When MgPd2Ga8 (C2/m) is calculated with r2SCAN meta-GGA, the Fermi-level density of states is 0.33 per eV per atom.
When the Zr-Pt-Zn compound ZrPtZn (No. 189) is calculated with r2SCAN meta-GGA, the cell volume per atom is 17.4 Å³ per atom.
We ran r2SCAN meta-GGA on the Ru-Cr-Ga compound Ru2CrGa (No. 225) and found that its unscreened free-carrier plasma energy ħω_p is 3.29 eV, its position of the lowest plasmon resonance is 8.38 eV, its solar-weighted absorptance of an optically thick sample is 41 %, its T_lum (film thickness 10 nm) is 10 % and its avg. Im ε_inter for λ from 800 to 2500 nm is 24.
We ran r2SCAN meta-GGA on the plutonium copper silicide Pu2CuSi2 (No. 12) and found that its principal EFG component Vzz at the Cu site is -0.97 ×10²¹ V/m², its (Vxx − Vyy)/Vzz at the Cu site is 0.47, its Cu quadrupolar coupling magnitude is 5.18 MHz and its maximum copper nuclear quadrupole resonance (NQR) frequency is 2.69 MHz.
When CuTi6N4 (Cmcm) is calculated with r2SCAN meta-GGA, the reflectivity (450 nm) is 49 %, the reflectivity (550 nm) is 50 %, the reflectivity (633 nm) is 55 % and the reflectivity (650 nm) is 56 %.
When the Hf-Au-Al compound Hf3Au4Al2 (No. 12) is calculated with r2SCAN meta-GGA, the principal EFG component Vzz at the Al site is 3.19 ×10²¹ V/m², the (Vxx − Vyy)/Vzz at the Al site is 0.26, the Al quadrupolar coupling magnitude is 11.3 MHz and the maximum aluminum nuclear quadrupole resonance (NQR) frequency is 3.35 MHz.
We ran r2SCAN meta-GGA on the Y-Co-In compound Y4Co2In5 (No. 10) and found that its plasma frequency ωp is 3.44 eV, its root mean square (RMS) electron velocity on the Fermi surface is 4.51 ×10⁵ m/s, its ρλ is 21.2 ×10⁻¹⁶ Ω m², its ħω_p,min is 2.59 eV, its ωp,max is 4.65 eV and its resistivity–mean free path product along the best axis is 12.2 ×10⁻¹⁶ Ω m².
When YScZn2Sn2 (P63/mmc) is calculated with r2SCAN meta-GGA, the ρ × λ (worst axis) is 86.3 ×10⁻¹⁶ Ω m².
When the Y-Co-In compound Y2Co2In3 (No. 12) is calculated with r2SCAN meta-GGA, the N_4d(EF) of Y in states/(eV·Y atom) is 0.70, the N_3d(EF) of Co in states/(eV·Co atom) is 0.46, the N_5s(EF) of In in states/(eV·In atom) is 0.037 and the N_5p(EF) of In in states/(eV·In atom) is 0.29.
When the 99Ru nuclear gamma resonance (NGR) spectrum of calcium chromium ruthenium oxide Ca2CrRuO6 (No. 14) is calculated with r2SCAN meta-GGA, the isomer shift (IS) at the Ru site relative to Ru metal is 0.00 mm/s, the Ru Mössbauer quadrupole coupling constant e²qQ is -0.08 mm/s, the principal EFG component Vzz at the Ru site is -1.04 ×10²¹ V/m² and the (Vxx − Vyy)/Vzz at the Ru site is 0.33.
When La4AsTeSe2 (No. 10) is calculated with r²SCAN+rVV10, the ρ × λ (worst axis) is 29.2 ×10⁻¹⁶ Ω m².
We ran r2SCAN meta-GGA on the Zr-Rh-In compound ZrRhIn (No. 189) and found that its ΔHf is -0.72 eV per atom.
When Li4Ni3Ti3Sn2O16 (No. 1) is calculated with r²SCAN+U, the saturation magnetic polarisation Js is 0.16 T.
We ran r2SCAN meta-GGA on the cesium rubidium osmium oxide CsRb2OsO4 (No. 119) and found that its O quadrupolar coupling magnitude is 6.22 MHz and its maximum oxygen nuclear quadrupole resonance (NQR) frequency is 1.85 MHz.
When the vanadium aluminum carbide V3AlC2 (No. 194) is calculated with r2SCAN meta-GGA, the K0 is 211 GPa.
When the Sr-Zn-Ga compound Sr2ZnGa (No. 123) is calculated with r2SCAN meta-GGA, the ε2 at 0.5 eV excluding the intraband (Drude) term is 60, the ε2 at 0.75 eV excluding the intraband (Drude) term is 50, the ε2 at 1 eV excluding the intraband (Drude) term is 27, the ε2 at 1.25 eV excluding the intraband (Drude) term is 15, the ε2 at 1.5 eV excluding the intraband (Drude) term is 12 and the ε2 at 2 eV excluding the intraband (Drude) term is 13.
When the Hf-Ti compound Hf3Ti (No. 194) is calculated with r2SCAN meta-GGA, the plasma frequency ωp is 3.74 eV, the root mean square (RMS) electron velocity on the Fermi surface is 4.04 ×10⁵ m/s, the ρλ is 14.7 ×10⁻¹⁶ Ω m², the ħω_p,min is 3.68 eV, the ωp,max is 3.78 eV and the resistivity–mean free path product along the best axis is 13.8 ×10⁻¹⁶ Ω m².
When Gd3NbO4S3 (No. 33) is calculated with r2SCAN meta-GGA, the mean atoms-in-molecules (AIM) basin volume for Gd is 14.9 Å³, the mean atoms-in-molecules (AIM) basin volume for Nb is 10.3 Å³, the mean atoms-in-molecules (AIM) basin volume for O is 12.5 Å³ and the mean atoms-in-molecules (AIM) basin volume for S is 24.9 Å³.
We ran r²SCAN+U on BaNi3V2O8(OH)2 (No. 166) and found that its maximum local spin magnetic moment μ_spin within a sphere is 1.67 μ_B.
When Rh3PdGe2 (Pmc21) is calculated with r2SCAN meta-GGA, the perceptual lightness L* is 79, the a* (CIELAB colour) is 0.00, the b* is 4 and the colour coordinate C* (CIELAB) is 4.
We ran r2SCAN meta-GGA on Tl2O3 (R-3c) and found that its σ_abs/V for a small spherical nanoparticle in water at λ = 400–700 nm is 8.0 μm²/μm³ and its σ_abs/V for a small spherical nanoparticle in water at λ = 700–1350 nm is 3.8 μm²/μm³.
We ran r²SCAN+rVV10 on Tl3Cu2Br2Cl5 (No. 139) and found that its density of states at the Fermi level with spin-orbit coupling is 0.20 per eV per atom.
When the Cr-Mn-Ni compound CrMn2Ni (No. 123) is calculated with r2SCAN meta-GGA, the ε2 at 3 eV excluding the intraband (Drude) term is 18 and the ε2 at 5 eV excluding the intraband (Drude) term is 7.1.
When C10H9Cl2NO3 (No. 2) is calculated with r²SCAN+rVV10 shifted to the HSE06 gap, the principal refractive index at 589 nm (49° from b) is 1.60, the refractive index at 589 nm for light polarized at 35° to a is 1.87 and the index of refraction at 589 nm for light polarized 23° from the c-axis is 1.89.